DFT results

gas-phase dissociative ionization e⁻ + ZrCl3(NEt2) → ZrCl2(NEt2)⁺ (rearranged) + Cl + 2 e⁻ | PBE0-D3(BJ)//ωB97X-D3(BJ) (remark: not checked against measurements) | thermochemical threshold energy at 0 K: 11.43 eV
rhenium in place of an ruthenium atom in amorphous Ru50Ta50, mean value over the sites sampled | DFT-r2SCAN (remark: a learned potential made the glass) | Bader charge of Re: -0.69 e | Bader volume of Re: 17.7 Å³ | magnetic moment of Re: 0.0 μB | distance from Re to its nearest atom: 2.51 Å
a-InGaO (In:Ga = 3:1), O atom (of a hydroxyl; neighbours In at 2.22 Å (which has 6 O), In at 2.26 Å (6 O), In at 2.60 Å (7 O); H at 0.975 Å; 0.97 Å from the defect) at interstitial H (charge +1; as a hydroxyl; nearest metals In at 2.6 Å, In at 2.7 Å, In at 2.8 Å, Ga at 2.9 Å and In at 3.5 Å) | DFT-r2SCAN (remark: not checked against measurements; a learned potential made the glass; without the cell's charged background, about 0.2 eV higher per unit of positive charge; with the core hole its sign may differ) | initial-state O 1s binding-energy shift (relative to its element's mean in the defect-free film): 0.94 eV | initial-state O 1s binding-energy shift (relative to the same atom without the defect): 1.26 eV
the aqueous cleavage of the Y-O bond of YCl2(H2O)-OY(OH)2(H2O) (a cluster model of Y2O3) by acid hydrolysis with H3O⁺, 3 further explicit waters, etchant at 1 mol/L, hydrolysis | LC-ωPBE-D3(BJ)/SMD//B3LYP-D4 (remark: this method missed its lab check; includes the metal's uptake of water; the metal may hold too few waters; forms with a further bridge, which can be much lower, were left out) | Gibbs energy of the reactant complex relative to the separated reactants (25 °C): -154.5 kJ/mol | Gibbs energy of the transition state relative to the separated reactants (Y-O breaks, 25 °C): -99.0 kJ/mol | Gibbs energy of the product complex relative to the separated reactants (25 °C): -102.8 kJ/mol
gaseous GaH(OH)2, name: hydridodihydroxogallium | ωB97X-D3(BJ) | Hirshfeld charge on the Ga atom: 0.58 e | Hirshfeld charge on the lone H on the central Ga: -0.10 e | Hirshfeld charge on each hydroxo ligand: -0.25 e
amorphous In-Zn oxide (In:Zn = 2:1), O vacancy holding two H (charge +1; as two H on metals; the missing O was bonded to 3 In and 1 Zn; nearest metals In at 2.2 Å, In at 2.2 Å, In at 2.5 Å, Zn at 2.6 Å and In at 3.3 Å) | LAK on r2SCAN geometries (remark: not checked against measurements; a learned potential made the glass; the structure isn't a minimum in HSE06; this form is never the stable one in HSE06) | standard deviation of the whole ESR pattern from In, Ga and H hyperfine splittings: 20.7 mT | standard deviation of the whole ESR pattern from In, Ga and H hyperfine splittings (without the nucleus that adds most): 15.5 mT | participation ratio of the spin (as a share of a cell of about 170 atoms): 0.046
reaction Ru(cymene)(chd)* → Ru(chd)* + cymene* on Ru(0001), chd: 1,3-cyclohexadiene, cymene: p-cymene | rev-vdW-DF2 (remark: this method missed its lab check; the path may rise further; only an estimate, as no saddle converged) | activation barrier from the adsorbed reactant: 1.08 eV | energy of the transition state relative to the gas-phase reactant: -0.76 eV
H_i point defect near the interface of a-HfO2 on a-InGa3Zn2O8, depth of 0.9 Å in amorphous InGa3Zn2O8 from interface 1, 1 O neighbor(s) in charge state +1, 1 O neighbor(s) in charge state -1 | DFT-r2SCAN (remark: one site in one model; one charge is only metastable; includes a wider rearrangement of the stack; the H stays a proton, with its electrons on the stack's own atoms; the same calculation in HSE06 missed its lab check) | transition level above valence band of amorphous InGa3Zn2O8 (+1/0): 4.14 eV | transition level above valence band of amorphous InGa3Zn2O8 (+1/-1): 3.02 eV
gaseous MoCl2(CO)⁺, quartet, cation of: carbonyldichloromolybdenum | ωB97X-D3(BJ) | Hirshfeld charge on the Mo atom: 0.82 e | Hirshfeld charge on each Cl atom: -0.03 e | Hirshfeld charge on the carbonyl ligand: 0.25 e | Hirshfeld spin population on the Mo atom: 2.47 | Hirshfeld spin population on each Cl atom: 0.18 | Hirshfeld spin population on the carbonyl ligand: 0.18
H2S adsorbed on GaN(0001), with H on three in four of the top Ga atoms, coverage 0.95 per nm², intact | r2SCAN+rVV10 (remark: the slab has an unscreened polarization field) | net Bader charge on the adsorbate: 0.13 e | vacuum level shift on adsorption: -0.61 eV
the reaction MoF2* → MoF* + F* on Si-terminated hexagonal MoSi2(10-11) | RPBE//rev-vdW-DF2 (remark: this method puts whole depositions too far uphill) | reaction energy (each species adsorbed separately): -0.66 eV
periodic bulk crystal of MgCl2 (R-3m), etch reaction MgCl2(s) + 2 N2H4(g) → MgCl2(N2H4)2(g) | ωB97M-V//r2SCAN+rVV10 (remark: only r2SCAN+rVV10 has a lab check's verdict) | overall reaction energy per atom removed: 0.03 eV
low-density non-crystalline InGaZnO4 (mass density 5.53 g/cm³), Zn atom (neighbours O at 2.04, 2.12, 2.24 and 2.25 Å; H at 1.64 Å; nearest metal Ga at 2.92 Å; 1.64 Å from the defect) at interstitial H (charge -1; as H on metal; nearest metals Zn at 1.6 Å, Ga at 2.0 Å, Zn at 3.0 Å, Zn at 3.1 Å and In at 3.2 Å) | LAK ΔSCF on r2SCAN geometries (remark: not checked against measurements; a learned potential made the glass; usually not the lowest form at this charge; without the cell's charged background, about 0.2 eV higher per unit of positive charge) | core-level Zn 2p binding-energy shift (relative to its element's mean in the defect-free film): 0.13 eV
five-coordinate site of ScF3(100), reaction Sc(Me2amd)2* + F* + H(Me2amd)(g) → Sc(Me2amd)3* + HF(g) (Me2amd = N,N'-dimethylacetamidinate) at a top Sc atom (originally bonded to 5 F), 1.62 nm² supercell | HSE06-D3(BJ)//r2SCAN+rVV10 (remark: not checked against measurements; a state may be metastable; crowded by its periodic images; includes a rearrangement of the surface) | reaction energy of the ligand's uptake: 1.17 eV
the gas-phase dissociation OsMe2 → OsMe + CH3 | B2GP-PLYP-D3(BJ)//ωB97X-D3(BJ) (remark: not checked against measurements) | bond dissociation energy at 0 K: 2.70 eV
a-InGaO (In:Ga = 1:5), Ga atom (bonded to 4 O at 1.82 to 1.87 Å) (the higher in coupling of 2 such), pristine, quenched model 2 | LAK on r2SCAN geometries (remark: such values missed their lab check; a learned potential made the glass) | quadrupole coupling C_Q of ⁷¹Ga: 21.3 MHz
clean m-HfO2(-111), surface Hf atom (bonded to 6 O and 2 H, and to B of the adsorbate; 1.3 Å below the adsorbate-free surface's top heavy atom) beside reacted B2H6 (rearranged), surface concentration Γ = 0.76 nm⁻² | r2SCAN+rVV10 (remark: other products may be lower) | shortest bond length Hf-O: 2.07 Å | longest bond length Hf-O: 2.22 Å | shortest bond length Hf-H: 2.23 Å | longest bond length Hf-H: 2.24 Å | bond length Hf-B (to the adsorbate): 2.67 Å
hydrogenated amorphous silicon carbonitride (a-SiCN:H, 21 at.% H, Si46N32C26H28 cell), reaction Si-H + HF → Si-F + H2 of one molecule with one Si-H bond, for a single site chosen for its low-energy transition state, bond length 1.49 Å, the Si under attack bound to 1 H, 1 N and 2 C and the departing H to 1 Si | r2SCAN+rVV10 (remark: this method missed its lab check on reaction energies; the glass is a bond-switching model; other bonds change too; this glass's gap and easiest reactions may be those of defects) | free energy of reaction (each gas at 1 bar, with the by-product removed to the gas, 25 °C): -1.68 eV | free energy of reaction (each gas at 1 bar, with the by-product removed to the gas, 400 °C): -1.60 eV | free energy of reaction (each gas at 1 bar, with the by-product removed to the gas, 900 °C): -1.53 eV
polar orthorhombic (Pca21) ZrO2 with Ba on 3.12% of the cation sites and compensating vacancies on 1.56% of the O sites, (111) thin film under 0% epitaxial strain, equal biaxial, one Zr31BaO63 SQS supercell, single-domain, Cartesian 1 along the longest lattice vector of the polar cell, 3 along +P with fluorite as the zero of polarization | DFT-PBEsol (remark: not checked against measurements) | piezoelectric constant e33: -1.56 C/m² | piezoelectric constant e31: -1.52 C/m² | piezoelectric constant e32: -1.95 C/m² | piezoelectric constant e15: -0.26 C/m² | piezoelectric constant e24: 0.68 C/m²
electron-impact dissociative attachment of RuF(CO) gas forming Ru(CO) and F⁻ | CCSD(T)//ωB97X-D3(BJ) (remark: not checked against measurements) | thermochemical threshold energy at 0 K: 1.05 eV
gaseous [Al(OSiMe3)3]2 | PBE0-D3(BJ) | shortest Al-O distance (centre to ligand): 1.687 Å | longest Al-O distance (centre to ligand): 1.827 Å | intrinsic atomic orbital charge on the central Al: 1.38 e | Bader charge on the central Al: 2.56 e | distance between the two central atoms: 2.695 Å
hydroxylated α-Al2O3(0001) surface with 15.3 bridging OH groups per nm², band of the Al-O stretch of OH bonded to two Al (mixed with the motion of the slab's own bonds; one mode per cell) at the reacting site after the step O-HfCl3* + H2O → O-HfCl2(OH)* + HCl (earlier: HfCl4 binds at O-H and loses Cl as HCl), 1.4 nm² surface cell | DFT-PBEsol (remark: such values missed their lab check in r2SCAN+rVV10; the product may have lower forms; less sure, as it couples to atoms that were held) | harmonic wavenumber: 692 cm-1
adsorbate-free W(100), one impact of a neutral 15 eV He atom, target at 0 K, bombarded at normal incidence, line of incidence 1.41 and 1.74 Å from two W atoms in the top surface plane, depth zero at the highest host atom, negative on the vacuum side | r2SCAN molecular dynamics (remark: one trajectory, not a mean) | distance from the projectile to its nearest atom (at 17.5 fs): 1.17 Å | distance from the projectile to its nearest atom (at 18.6 fs): 1.23 Å | distance from the projectile to its nearest atom (at 25.7 fs): 1.54 Å | distance from the projectile to its nearest atom (at 31.4 fs): 2.32 Å | distance from the projectile to its nearest atom (at 34 fs): 2.83 Å | distance from the projectile to its nearest atom (at 39.2 fs): 3.97 Å
single gas-phase pair of neutral Ne and Re atoms, lowest-energy electronic solution found, head-on encounter, energy as ECM | scalar-relativistic MP2 (remark: not checked against measurements) | distance of closest approach (at 300 eV): 0.721 Å